We ran r²SCAN on La substituting for Y (site 2 of 3) in Y3Sc2InN6 in Cm (1 in 6) and found that its substitution energy is 1.7 eV. We ran HSE06 on Ga substituting for Pt in PtTe2 in P-3m1 (1 in 9) (remark: doubtful: it includes the strain energy of another functional's geometry) and found that its substitution energy is 1.0 eV. We ran PET-OMat-S+D3(BJ) (machine-learned potential) on a silver atom occupying a zinc lattice site in ZnSe (substituted fraction x = 1/16) and found that its substitution energy is 1.6 eV. We ran HSE06 on a palladium atom occupying a silver lattice site (next to 4 Ag and 8 Al) in Al5Ag3 in P-4m2 (substituted fraction x = 1/12) and found that its substitution energy is -1.7 eV. When Cd substituting for Al in Sc2AlSi2 in P4/mbm (1 in 6) is calculated with r²SCAN, the substitution energy is 0.4 eV. We ran r²SCAN on a scandium atom occupying an yttrium lattice site (6-fold site) in RuY7I12 in R-3 (substituted fraction x = 1/14) and found that its substitution energy is 0.4 eV. We ran SOGGA11 on an antimony atom occupying a chromium lattice site in Mn4CrW in F-43m (substituted fraction x = 1/4) and found that its substitution energy is 0.7 eV. We ran LDA on a platinum atom occupying a nickel lattice site (next to 12 Ni) in Ni3Cr in P4/mmm (substituted fraction x = 1/27) (remark: doubtful: it includes the strain energy of another functional's geometry) and found that its substitution energy is -0.2 eV.